{"compound": "bare Ru(0001)", "system": "reaction [C5H14NSi]* + Cu(hfac)2 → hfac* + [C5H14NSi]Cu(hfac)* (Cu(hfac)2 = bis(hexafluoroacetylacetonato)copper) at a full inhibitor layer of (dimethylamino)trimethylsilane (bound by SiMe3(NMe2) → SiC5H14N* + ½ H2; 1.9 per nm²), 1.57 nm² cell", "method": "r²SCAN+rVV10", "remark": "not checked against measurements", "ΔE_r for forming the adsorbed products from the non-interacting reactants [eV]": -1.51}